Simulation summary

According to r2SCAN meta-GGA, Ti on the Si site complexed with S on the C site in 4H-SiC (#186) (in its lowest form at each charge) (remark: not checked against measurements) has a relaxation volume ΔV_rel of the +1 charge state, Fermi energy at the valence band edge of 14.7 Å³, a relaxation volume (charge state +1, electron reservoir at the CBM) of 15.1 Å³, a dE_f/dε_∥ ((001) biaxial strain, tension positive, charge state +1, E_F = E_VBM) of -539 meV/%, a dE_f/dε for uniaxial stress ∥ [100] (ε > 0 in tension, q = +1, E_F = E_VBM, min. over orientations) of -218 meV/% and a max. dE_f/dε over orientations (uniaxial stress ∥ [100], tensile ε > 0, q = +1, E_F = E_VBM) of -210 meV/%. According to r2SCAN meta-GGA, interstitial W (W_i) diffusion in Ta5N6 (#193) has a tungsten Bader net charge in the minimum-energy state of 1.40 e, a W magnetic moment in the lowest-energy configuration of 0 μB, a relaxation volume Ω_rel of the lowest-energy state of 7.9 Å³, a shortest W-N distance in the lowest-energy state of 2.12 Å and a shortest W-Ta distance in the lowest-energy state of 2.66 Å. According to transition-state theory on HSE06-D3(BJ)//r2SCAN+rVV10 with a CCSD(T) cluster correction, the etch step (*Si)(*SiH)Si(OH)2 + H2O(g) → (*SiH)Si(OH)3 + *SiH (H2O breaking the Si-Si back bond; once the site has reacted with 1 H2O) on Si(110), with one H on each top Si atom (1.25 nm² cell) (remark: r2SCAN+rVV10 missed its lab check on barriers) has a log10(r/s⁻¹) for barrier crossing per vacant site from the gas at 1 Torr and 25 °C of -11.6, a log10(r/s⁻¹) for barrier crossing per vacant site from the gas at 1 Torr and 250 °C of -5.4, a log10(r/s⁻¹) for barrier crossing per vacant site from the gas at 1 Torr and 600 °C of -2.0, a log10 of the rate constant in s⁻¹ for passage from the adsorbed state through the TS at 25 °C of -7.9, a log10 of the rate constant in s⁻¹ for passage from the adsorbed state through the TS at 250 °C of 1.0 and a log10 of the rate constant in s⁻¹ for passage from the adsorbed state through the TS at 600 °C of 5.8. According to rev-vdW-DF2, the band of the skeletal bend at N bonded to two C, Hf and Si (mixed with the skeletal bend at Si bonded to two C, N and O; Hf-O stretch of O bonded to Hf and Si; one mode per cell) at the reacting site after the step O-H* + SiMe2(NMe2)2 → O-SiMe2(NMe2)* + HNMe2 on hydroxylated monoclinic HfO2(-111), with 2.3 terminal OH and 2.3 bridging OH per nm² (1.3 nm² cell) (remark: not checked against measurements; the product may have lower forms) has an out-of-plane IR intensity per cell of 0.4 km/mol. At the r2SCAN on HSE06 geometries level, Pd on the In site in bixbyite In2O3 (#206) (charge 0, spin 1/2, on the In site with 6 O at a mean 2.18 Å, about Ci symmetry, nucleus: In with 6 O at 2.13 to 2.23 Å, 3.32 Å from the atom with the most spin, mean of 2 alike) (remark: rough, as it's sensitive to the k-mesh; the isotropic part lacks core polarization) shows a ¹¹⁵In isotropic hyperfine constant of -12.8 MHz and an axial hyperfine parameter b for indium-115 (with A∥ = a + 2b) of 0.21 MHz. According to r2SCAN meta-GGA, an O vacancy near the interface of SiO2 with the polar basal-plane faces of 4H-SiC, model 3 (0.7 Å into the amorphous SiO2 from interface 1, the Si face, (0001), of 4H-SiC against SiO2, total charge 0, reaction: among the atoms of Si-Si + H2, a step that breaks H-H and forms Si-H and Si-H) (remark: one path at one site in one model; a more direct path may be much lower; not checked against measurements) has a transition-state energy relative to the isolated neutral site and gas-phase H2 of 1.21 eV. According to PBEsol on rescaled r2SCAN geometries, S at a vacancy trap on the Nb sublattice of NbAl3 (#139) (S next to 8 Al, including the vacancy's formation, S taken from H2S with release of H2, removed Nb referred to the pure element) (remark: not checked against measurements) has a dissolution energy neglecting zero-point vibrations of 2.08 eV and a solution energy including r2SCAN zero-point energy of 2.00 eV. At the HSE06 hybrid DFT level, interstitial O complexed with Si on the Y site in cubic Y2O3 (#206) (in its lowest form at each charge) (remark: not checked against measurements) shows a change in defect formation energy at -1.5% volumetric strain under hydrostatic deformation, charge state -1, Fermi level at the VBM of 53 meV, a change in defect formation energy at +1.5% volumetric strain under hydrostatic deformation, charge state -1, Fermi level at the VBM of -60 meV, a ΔE_f at -2% biaxial strain in the (001) plane, lowest-energy defect orientation, q = -1, E_F = E_VBM of -15 meV, a ΔE_f at +2% biaxial strain in the (001) plane, lowest-energy defect orientation, q = -1, E_F = E_VBM of -195 meV, a formation energy at -1% strain under [110] uniaxial stress relative to the unstrained crystal, charge state -1, energetically most favourable orientation, Fermi level at the valence band maximum of -85 meV and a formation energy at +1% strain under [110] uniaxial stress relative to the unstrained crystal, charge state -1, energetically most favourable orientation, Fermi level at the valence band maximum of -110 meV. At the r2SCAN+rVV10 level, the ligand transfer O* + MoF6 → O-MoF5* + F*, which hands F to a top Mg atom (originally bonded to 5 O) on MgO (100) surface, no adsorbates (1.41 nm² cell) (remark: not checked against measurements; includes a rearrangement of the surface; its electronic state is in doubt; the path was followed in a higher electronic state) shows an E(product) − E(separated reactants) of -1.06 eV. At the HSE06 hybrid DFT level, interstitial B in BN (#216) (net spin 1 μB at charge 0 and 0 μB at charge -1) shows an offset ΔQ of the potential energy curve minima for charge states 0 and -1 of 0.42 amu^½ Å and a largest shift in atomic position between the relaxed 0 and -1 charge states of 0.04 Å. At the r2SCAN ΔSCF level, an In atom (with a share of the trapped electrons; neighbours O at 2.15, 2.18, 2.20 and 2.47 Å; nearest metal Ga at 2.70 Å; 2.86 Å from the defect) at interstitial H (charge -1; as a hydroxyl; nearest metals Ga at 2.3 Å, Ga at 2.5 Å, In at 2.6 Å, Ga at 2.6 Å and In at 2.9 Å) in a-In-Ga-O (cation ratio In:Ga = 1:1) (remark: not checked against measurements; a learned potential made the glass; metals trap two of the electrons, and in HSE06 such forms are almost never as stable as charge +1; includes a lasting rearrangement of the glass; without the cell's charged background, about 0.2 eV higher per unit of positive charge) shows a ΔBE(In 3d) relative to the In mean in the defect-free film of -0.07 eV. At the r2SCAN meta-GGA level, the recoil ejection of Ge from the surface of Si0.5Ge0.5(100)-(2×1):H surface with one H bonded to each dimer atom (kick along the outward normal to the Ge atom, which has 3 Ge-Ge and 1 Ge-Si bonds to the surface and lies 2.66 Å below the highest atom, 1.22 nm² cell at 0 K) (remark: Bader's method divides the host's own bonds unreliably) shows an atoms-in-molecules (AIM) charge on the kicked Ge before the impulse of -0.13 e, an average QTAIM charge of the Ge atoms directly bonded to it before the impulse of -0.03 e and an average QTAIM charge of the Si atoms directly bonded to it before the impulse of 0.81 e. At the rev-vdW-DF2 level, an ordered monolayer of the alkyne C10H18 (R-C≡CH → RCC* + ½ H2, R = octyl) on unmodified tantalum (110) (3.72 molecules per nm², 2 per cell) (remark: not checked against measurements) shows an energy change per molecule on reaction of the gas with the uncoated surface (negative if energy is released) of -4.59 eV, a monolayer formation energy per unit area from the uncoated surface and the gas (negative if favourable) of -17.1 eV/nm² and a WF of the uncoated surface of 4.99 eV. At the r2SCAN meta-GGA level, a Zn atom (bonded to 4 O; 3.73 Å from the defect) at an O vacancy holding two H (charge 0; as two H on metals; the missing O was bonded to 4 Zn; nearest metals Zn at 1.7 Å, Zn at 2.0 Å, Zn at 2.5 Å, Zn at 3.1 Å and Zn at 3.4 Å) in amorphous In-Zn oxide (In:Zn = 1:3) (remark: not checked against measurements; a learned potential made the glass; includes a lasting rearrangement of the glass; with the core hole its sign may differ) shows an initial-state ΔBE(Zn 1s) vs. the Zn mean in the defect-free film of -0.21 eV and a Zn 1s binding energy shift in the initial-state approximation, relative to the same atom without the defect of 0.04 eV. According to DFT (PBEsol), O diffusion along the Σ = 9 (221)[1-10] symmetric tilt boundary in body-centered cubic W (remark: the same calculation in r2SCAN missed its lab check) has an activation enthalpy of diffusion in the [1-10] direction, including any defect formation enthalpy of 1.60 eV, an activation enthalpy of diffusion in the [11-4] direction, including any defect formation enthalpy of 1.60 eV, an activation energy difference relative to bulk diffusion, along the easiest direction of 1.39 eV and a ΔQ + E_seg for the direction of lowest activation energy, with ΔQ = Q_gb − Q_bulk of -2.08 eV. According to rev-vdW-DF2, the reaction Ti(CH3CH(CH2)O)(CH3CH(CH3)O)3* → Ti(CH3CH(CH3)O)3* + CH3CH(CH2)O* on Si/Ti-terminated C54-TiSi2(131) (axes a < b < c) (remark: the saddle has no imaginary mode on a rigid slab) has a Ti-O separation at the saddle point for the dissociating bond of 2.07 Å, a net atomic Bader charges summed over the adsorbate in the transition state of -1.32 e and a ΔZPE‡ (forward) of -0.01 eV.